First-principles data

PbS in Fm-3m, no. 225 by dielectric-dependent hybrid r2SCAN -> computed bandgap including spin-orbit coupling 0.53 eV [measured: band gap 0.4 eV (298 K)]